substitutional Sn on the Rh site at the Σ3 (111)[1-10] symmetric tilt grain boundary of CsCl-type RhAl, one solute atom per 0.61 nm² / PBEsol (remark: not checked against measurements; the solute relaxes over 1 Å off that site) / energy change on moving the solute from a substitutional site in bulk RhAl to the most stable segregation site: -2.45 eV